With r2SCAN+rVV10, we obtain for TiV2Te6 (C2/m) a plasma frequency of 2.47 eV, a rms Fermi velocity of 3.80 ×10⁵ m/s, a resistivity times mean free path of 38.4 ×10⁻¹⁶ Ω m², a lowest plasma frequency of 1.85 eV, a highest plasma frequency of 2.94 eV and a resistivity times mean free path along best axis of 28.3 ×10⁻¹⁶ Ω m². With DFT-r2SCAN, we obtain for the 119Sn nuclear gamma resonance (NGR) spectrum of Sn2ScCa (#38) a mean isomer shift against CaSnO3 or SnO2 of 1.96 mm/s. Calculations on PtRh4Sr2B4 (#69) with DFT-r2SCAN yield an interband ε2 (3 eV) of 9.4 and an interband ε2 (5 eV) of 6.9. Calculations on Ni2SrSi (#194) with DFT-r2SCAN yield a daylight through a 10 nm film of 37 %, a width of hyperbolic range of 0.95 eV and a mean interband ε2 from 800 to 2500 nm of 6.9.